Simulation summary

Compound	Space group	System	Theory	Remark	Enthalpy of formation [eV per atom]
rhombohedral Ag1 La1 Se1 Te1	R3̄m	-	SevenNet-0+D3(BJ) (machine-learned potential)	-	-1.2
orthorhombic ordered In₀.₅Al₀.₅P₀.₅As₀.₅	Pmm2	-	PET-OMat-S (machine-learned potential)	-	-0.4
trigonal P1 Pd2 Te3	P3̄m1	-	PBEsol	-	-0.2
monoclinic Ag3 Cu1 P4 Se4	Pm	-	PBEsol	-	0.0
monoclinic As2 Cu3 La3 Mg3 P4	Cm	-	r2SCAN	-	-1.1
tetragonal Al2 Co1 Cu1 Ru2	P4/mmm	-	LDA	doubtful: it includes the strain energy of another functional's geometry	-0.2
tetragonal In5 Sc4 Ti1	P4/mmm	-	r2SCAN	-	-0.5
rhombohedral Se3 Sn2	R3̄m	sheet, thickness 1 layer	HSE06+D3(BJ)	doubtful: it includes the strain energy of another functional's geometry	-0.3
tetragonal Cr1 Ru2 Zn1	P4/mmm	-	AM05	doubtful: it includes the strain energy of another functional's geometry	0.0
tetragonal Co2 Cs1 P2	I4/mmm	-	r2SCAN	-	-0.6
monoclinic ordered Sc₃AsSe₀.₅S₀.₅	Pm	-	r2SCAN	-	-1.4
Y3ScAl4O12	Pm	-	LDA	doubtful: it includes the strain energy of another functional's geometry	-3.7
CoPd3Ni3	Imm2	-	PET-OMat-S (machine-learned potential)	-	0.0
Rb2TeBr4I2	I4/m	-	r2SCAN	-	-1.2
cubic Co1 H6 K1 Rb2	Fm3̄m	-	PBEsol	-	-0.3
SnSi5N8	F-43m	-	HSE06	-	-0.8
orthorhombic ordered InP₀.₅As₀.₅	Pmn2₁	-	PET-MAD-S 1.6 (machine-learned potential)	-	-0.4
orthorhombic Ru1 Si1 Ti1	Pnma	-	PET-MAD-S 1.6 (machine-learned potential)	-	-0.9
BaPt2AsSb	P21/m	-	MACE-MPA-0 (machine-learned potential)	-	-0.8
trigonal ordered SrNi₂Ge₀.₅Si₀.₅	P3̄m1	-	WC	doubtful: it includes the strain energy of another functional's geometry	-0.5
La2YLuO4Te2	Amm2	-	r2SCAN+rVV10	-	-3.3
trigonal Ag1 Au1 Bi1 In1 Sn1	P3m1	-	vdW-DF3-opt2	doubtful: it includes the strain energy of another functional's geometry	0.1
monoclinic Ga1 In1 Se3	C2/m	-	HSE06+D3(BJ)	doubtful: it includes the strain energy of another functional's geometry	-0.6
La5Cu4Zn	P4/mmm	-	r2SCAN+rVV10	-	-0.1
monoclinic C1 F1 Sr1	C2/m	-	r2SCAN+rVV10	-	-2.2
orthorhombic Pd1 Pt1 Zr2	Pmn2₁	-	optB86b-vdW	doubtful: it includes the strain energy of another functional's geometry	-0.9
monoclinic Nb2 Ni1 S4 Se2	C2/m	-	PET-OMat-S (machine-learned potential)	doubtful: it includes the strain energy of another functional's geometry	-0.8
monoclinic Bi2 Ga2 Sb2 Te9	C2/m	-	r2SCAN+rVV10	doubtful: it includes the strain energy of another functional's geometry	-0.2
cubic Cu4 Ru1 Ta1	F4̄3m	-	MACE-MPA-0 (machine-learned potential)	-	0.0
orthorhombic Al9 Ti2 W1	Fmmm	-	r2SCAN	-	-0.4
monoclinic Nb1 Rh1 Se2 Te2	Pm	-	rev-vdW-DF2	-	-0.5
monoclinic As2 S1 Te2	C2/m	-	PET-OMat-S+D3(BJ) (machine-learned potential)	-	0.0